DFT results

At the HSE06+D3 level, Cu2Ge2HI3 (P3m1) shows an average volume per atom of 24.7 Å³ per atom.
At the r²SCAN level, CaO3Tl4 (R-3m) shows a magnetization M of 0.00 μ_B/atom.
According to r²SCAN, BeO4W (I4_1/amd) has a calculated band-gap energy of 2.61 eV.
At the GGA-PBEsol level, IrPtSi2TaTi (Pmm2) shows a magnetization M of 0.00 μ_B/atom.
At the r²SCAN level, the (110) surface of Co2Al9 (P21/c) (no spin) shows an E_surf of 1.50 J m⁻².
According to r²SCAN, AuCu3H (Pm-3m) has a current spin polarisation (positive for majority spin) of 0.00 %, a lowest plasma frequency ωp along any direction of 6.83 eV, a largest principal value of the plasma frequency tensor of 6.83 eV, a ρλ product of 9.8 10⁻¹⁶ Ω m², a minimum ρλ over the transport axes of 9.8 10⁻¹⁶ Ω m² and a resistivity × electron MFP, worst axis of 9.8 10⁻¹⁶ Ω m².
At the GGA-PBEsol level, ScTiRu2 (P4/mmm) shows a bulk elastic modulus of 192 GPa.
At the r²SCAN level, Ag5Ge2Li2Ru6Si3 (P4/mmm) shows a magnetization M of 0.00 μ_B/atom.
At the r²SCAN level, Al2MgSc (P4/mmm) shows a D_calc of 2.75 g/cm³, a formation energy ΔEcp relative to the most competing phases of 38 meV atom⁻¹, a cohesive energy of 3.59 eV atom⁻¹ and an electronic density of states at the Fermi level N(EF) of 0.30 per eV per atom.
According to r2SCAN+rVV10, BaSe2 (C222_1) (temperature: 300) has a lattice contribution to the thermal conductivity at 300 K, maximized over direction (Boltzmann equation, r2SCAN functional) of 1.52 W/(m·K), an average LTC at 300 K excluding isotope scattering, from r2SCAN Boltzmann transport calculations of 1.33 W/(m·K), a 4ph scattering rate Γ_4ph normalised by the total rate for heat-carrying modes at 300 K (BTE with r2SCAN force constants) of 11.3 %, a Λ50 at 300 K (phonon BTE, r2SCAN) of 15.1 nm, an a-axis lattice thermal conductivity at 300 K (r2SCAN, phonon BTE) of 1.19 W/(m·K) and a lattice thermal conductivity along the b axis at 300 K (BTE, r2SCAN) of 1.26 W/(m·K).
At the Boltzmann equation in r2SCAN level, BaSiO3 (P63/mmc) (temperature: 300) shows an average κL at 300 K (BTE, r2SCAN) of 17.89 W/(m·K), a smallest principal value of the lattice thermal conductivity tensor at 300 K calculated with the r²SCAN functional of 4.00 W/(m·K), a maximum-to-minimum directional phonon thermal conductivity ratio at 300 K from the r²SCAN functional of 11.4, a r2SCAN average phonon linewidth-to-frequency ratio at 300 K of 2.2 % and a proportion of κL due to wave-like phonon tunnelling at 300 K (Boltzmann equation, r2SCAN) of 2.66 %.
At the GGA-PBEsol level, CaN4 (Pnma) shows an average volume per atom of 12.1 Å³ per atom.